formula  symmetry  system  method  remark  result
cubic ordered Mg₀.₇₅Zn₀.₂₅O  No. 215  (110) surface, terminated by MgZnO₂ over Mg₂O₂, from the bulk band edges  DFT (r2SCAN)  -  electron affinity 2.98 eV
monoclinic Li2 Se3 Sn1  No. 9  lithium diffusing interstitially, ion charge: 1, path: the easiest  r2SCAN+rVV10 on a learned potential's paths  -  migration barrier 0.32 eV
diamond cubic Si  No. 227  complex formed by substitutional aluminum and substitutional bismuth  hybrid DFT (HSE06)  shallow levels aren't counted  only stable charge 0 e
tetragonal Ba1 O5 Pt1 Y2  No. 127  (101) surface, terminated by Y over O, from the bulk band edges  DFT (r2SCAN)  -  ionization potential 4.28 eV
WSb2O6  P-1  (100) surface, ending in O over Sb  DFT (r2SCAN)  -  surface energy 0.62 J/m²
HgPbP14  Pnma  self-trapped electron  DFT (r2SCAN)  no self-trapped carrier was found  trapping energy 0.00 eV
rock-salt NbC  -  C–Nb antisite pair, charge: 0  DFT (r2SCAN)  -  energy to exchange two nearby atoms 14.26 eV
monoclinic Gd1 N3 O9  No. 14  -  r2SCAN+rVV10  -  layer thickness between outermost nuclei 9.60 Å; layer strain when freed 0.0 %; layer spacing in the crystal 10.89 Å; shortest contact between layers 2.94 Å
monoclinic Ba1 Mn2 O7 Si2  No. 15  (001) surface, terminated by MnO over O  r2SCAN+U  -  moment within spheres of topmost atoms (Mn) 3.81 μB
orthorhombic Cd1 P2  No. 33  (010) surface, terminated by P over Cd, from the bulk band edges  DFT (r2SCAN)  -  ionization potential 5.20 eV
tetragonal ordered Zr₀.₇₅Ti₀.₂₅O₂  No. 121  electron trapped by its own lattice distortion  DFT (r2SCAN)  -  trapping energy 0.80 eV; level below conduction band 1.71 eV; distortion energy 0.91 eV; hopping barrier 0.43 eV
anatase TiO₂  No. 141  complex formed by a substitutional aluminum impurity at the titanium site and a substitutional nitrogen impurity at the oxygen site  hybrid DFT (HSE06)  -  binding energy (positive if they attract) (Fermi level at the conduction band's bottom) -0.34 eV
tetragonal Ba3 S5 Ti1  No. 140  (100) surface, terminated by Ba over 2 S  r2SCAN+rVV10  -  tensile surface stress averaged over directions 0.8 N/m
cubic ordered Mg₀.₇₅Zn₀.₂₅Se  No. 215  zinc-on-selenium antisite defect  DD-RSH-CAM  further charges may be stable  transition level above valence band (0/-1) 3.82 eV; transition level below conduction band (0/-1) 0.30 eV
CaGeO₃ perovskite  No. 62  native oxygen interstitial, in the growth that favours it most  r2SCAN with HSE06 band edges  further charges may be stable  formation energy with Fermi level at valence band top (charge +1) 2.71 eV; formation energy with Fermi level at valence band top (charge 0) 3.71 eV; formation energy with Fermi level at valence band top (charge -1) 8.21 eV; formation energy with Fermi level at valence band top (charge -2) 11.21 eV
AlP₀.₄₉₂As₀.₅₀₈  No. 216  random substitutional alloy  hybrid DFT (HSE06)  -  computed band gap 2.13 eV
monoclinic F4 O1 Re1  No. 15  (001) surface, terminated by O over F and ReF₂  r2SCAN+rVV10  -  tensile surface stress averaged over directions 0.1 N/m
AgIn5S8  F-43m  S vacancy, site 16e at 0.87 0.87 0.87, in the growth that favours it most  r2SCAN with HSE06 band edges  further charges may be stable  formation energy with Fermi level at valence band top (charge +2) -1.37 eV; formation energy with Fermi level at valence band top (charge +1) -0.47 eV; formation energy with Fermi level at valence band top (charge 0) 0.47 eV
orthorhombic Zr₂WO₄(PO₄)₂  -  native tungsten interstitial  r2SCAN with HSE06 band edges  further charges may be stable  unpaired electrons (charge +6) 0.00; unpaired electrons (charge +5) 1; unpaired electrons (charge +4) 2; unpaired electrons (charge +3) 3; unpaired electrons (charge +2) 2; unpaired electrons (charge +1) 1
Bi2TiO5  Cmc21  (310) surface, ending in O over O, from the bulk band edges  hybrid DFT (HSE06)  -  ionization potential 7.65 eV
zinc-blende GaP  F-43m  Cd on Ga's site next to Zn on Ga's site  hybrid DFT (HSE06)  shallow levels aren't counted  highest stable charge 0 e; lowest stable charge -2 e
K2Mn3S4  P2/c  (001) surface, ending in half a plane of KMn over S  DFT (r2SCAN)  -  empty surface states below conduction bottom 0.56 eV; tensile surface stress averaged over directions 0.8 N/m
BaAs2  Pc  S on As's site, site 2a at 0.72 0.15 0.25  hybrid DFT (HSE06)  further charges may be stable  transition level above valence band (+1/-1) 0.63 eV; transition level below conduction band (+1/-1) 0.19 eV
rhombohedral LaAlO3  R-3c  Mg on Al's site next to a vacancy of Al  hybrid DFT (HSE06)  the host may rearrange around Mg_Al–v_Al(0)  net spin moment (charge 0) 0 μB